Calculated properties

Within rev-vdW-DF2//PBE0-D3(BJ), the gas-phase reaction Sc2Cp4Cl2 → 2 ScCp2Cl (remark: not checked against measurements) is found to have a Δ_dissH(298 K) of 146.7 kJ mol⁻¹. the gas-phase reaction [MoH4]2 → 2 MoH4 was studied in PBE0-D3(BJ) (remark: not checked against measurements), where its 298 K dissociation enthalpy equals 218.5 kJ mol⁻¹ and its reaction entropy at a temperature of 298 K and a pressure of 1 bar equals 135 J/(mol K). Within ωB97M(2)//PBE0-D3(BJ), the gas-phase reaction [GaMe2(NH2)]2 → 2 GaMe2(NH2) (remark: not checked against measurements) is found to have a 298 K dissociation enthalpy of 187.3 kJ mol⁻¹. Within ωB97M(2)//PBE0-D3(BJ), the gas-phase reaction [CuH]2 → 2 CuH (remark: not checked against measurements) is found to have a 298 K dissociation enthalpy of 144.5 kJ mol⁻¹.